Within ωB97M-V//r2SCAN+rVV10, CO adsorbed on Si(111), with one CH3 on each top Si atom (coverage 0.87 per nm², intact) (remark: not checked against measurements) is found to have an energy of adsorption, negative when adsorption is favorable of -0.10 eV.